Calculated properties

N6Nb5Ta (#155), under 3 GPa by PET-OMat-S (machine-learned potential) -> average volume per atom 11.0 Å³/atom
ordered In0.75Ga0.25P (#160), uniaxial [0001] strain of +2% by PET-OMat-S (machine-learned potential) -> average volume per atom 25.4 Å³/atom
ordered LiSn0.5Si0.5 (#194), under 2 GPa by GGA-PBEsol -> average volume per atom 19.4 Å³/atom
CoFeNi (#10), uniaxial [001] strain of +1.6% by EAM (force field) -> average volume per atom 11.3 Å³/atom